Calculated properties

Task: estimate the r²SCAN result for orthorhombic Pd3P [Pnma, No. 62].
Answer: formation enthalpy -0.52 eV atom⁻¹

Q: What does SevenNet-l3i5 (machine-learned potential) give for GdZn [Pm-3m]?
A: The formation enthalpy is -0.37 eV atom⁻¹.

Q: What does MACE-MPA-0 (machine-learned potential) give for orthorhombic Pb2HfSnO6 [Amm2, No. 38]?
A: The formation enthalpy is -2.13 eV atom⁻¹.

Task: estimate the GGA-PBE result for Ta2NbWO6 [Cm] (remark: doubtful: it includes the strain energy of another functional's geometry).
Answer: formation enthalpy -2.01 eV atom⁻¹

Q: What does r²SCAN+D3(BJ) give for monoclinic Mg4I5Br3 [Cm, No. 8]?
A: The formation enthalpy is -1.62 eV atom⁻¹.

Task: estimate the WC result for kotulskite (PdTe) [P63/mmc] (remark: doubtful: it includes the strain energy of another functional's geometry).
Answer: formation enthalpy -0.35 eV atom⁻¹
Experiment gives PdTe (P63/mmc) a formation enthalpy of -9 kcal/mol (298 K).

Task: estimate the GGA-PBE result for trigonal SrGaSiH [P3m1, No. 156].
Answer: formation enthalpy -0.40 eV atom⁻¹

Q: What does r²SCAN give for Pd3Pt5Ge4Si4 [Cm] (remark: doubtful: it includes the strain energy of another functional's geometry)?
A: The formation enthalpy is -0.55 eV atom⁻¹.

Task: estimate the MACE-MPA-0 (machine-learned potential) result for orthorhombic TaReS2Te2 [Imm2, No. 44].
Answer: formation enthalpy -0.57 eV atom⁻¹

Q: What does PBE+D3(BJ) give for monoclinic ZrSnSe4 [P2/m, No. 10]?
A: The formation enthalpy is -0.79 eV atom⁻¹.

Task: estimate the PBE+D3 result for monoclinic Sb6SeTe8 [Cm, No. 8].
Answer: formation enthalpy -0.15 eV atom⁻¹

Q: What does PET-OMat-S (machine-learned potential) give for trigonal Zr3TiRe8 [P3m1, No. 156]?
A: The formation enthalpy is -0.34 eV atom⁻¹.

Q: What does GGA-PBEsol give for rock salt TiN (remark: doubtful: it includes the strain energy of another functional's geometry)?
A: The formation enthalpy is -1.93 eV atom⁻¹.
When it is measured, the formation enthalpy is -338 kJ/mol (cubic, 298 K).

Q: What does GGA-PBE give for tetragonal ScAlN2 [P4/mmm, No. 123] (remark: doubtful: it includes the strain energy of another functional's geometry)?
A: The formation enthalpy is -1.45 eV atom⁻¹.

Q: What does GGA-PBEsol give for orthorhombic Zr3CN2 [Immm, No. 71]?
A: The formation enthalpy is -1.67 eV atom⁻¹.

Task: estimate the SevenNet-0 (machine-learned potential) result for monoclinic CdZn3Se3Te [Cm, No. 8].
Answer: formation enthalpy -0.61 eV atom⁻¹

Q: What does PBEsol+D3(BJ) give for tetragonal Sr2S3 [I4_1md, No. 109]?
A: The formation enthalpy is -1.99 eV atom⁻¹.

Task: estimate the PBE+D3(BJ) result for a two-dimensional structure of monoclinic WMoTe4 [C2/m, No. 12] (thickness 1 layer).
Answer: formation enthalpy -0.03 eV atom⁻¹

Q: What does PW91 give for orthorhombic TiGeO4 [Cmmm, No. 65] (remark: doubtful: it includes the strain energy of another functional's geometry)?
A: The formation enthalpy is -2.40 eV atom⁻¹.

Task: estimate the PET-MAD-S 1.6 (machine-learned potential) result for orthorhombic YRe2GeC [Cmcm, No. 63].
Answer: formation enthalpy -0.38 eV atom⁻¹

Task: estimate the revPBE result for tetragonal Na3PS4 [P-421c] (remark: doubtful: it includes the strain energy of another functional's geometry).
Answer: formation enthalpy -0.84 eV atom⁻¹

Task: estimate the revPBE result for monoclinic Mn2CoNiP2 [P2_1/m, No. 11] (remark: doubtful: it includes the strain energy of another functional's geometry).
Answer: formation enthalpy -0.55 eV atom⁻¹

Q: What does r²SCAN+D4 give for a sheet of BiSbTe3 [P2/m] (1 layer) (remark: doubtful: it includes the strain energy of another functional's geometry)?
A: The formation enthalpy is -0.15 eV atom⁻¹.

Task: estimate the SevenNet-l3i5+D3(BJ) (machine-learned potential) result for Ge2SiP3 [Cm].
Answer: formation enthalpy -0.05 eV atom⁻¹